Simulation summary

aqueous [MoO3(C2H3NO2)]²⁻, distorted trigonal bipyramidal, singlet, ligand bound by 1 O on N and 1 carbonyl O; ligand, in any protonation state: acetohydroxamate
functional: B3LYP-D4/C-PCM with no outer waters
bond length from Mo to the ligand's O on N: 2.025 Å
bond length from Mo to the ligand's carbonyl O: 2.176 Å
bond length from Mo to oxo: 1.755 Å